First-principles data

formula & system & method & N(E) within ~0.2 eV of EF [states/eV per atom] \\
\hline
Mg6La2Ge3 & (10-10) slab, ca. 7 Å thick, in the ordered crystal's own setting, outermost Ge sites occupied by Sn & DFT (LDA) & 0.467 \\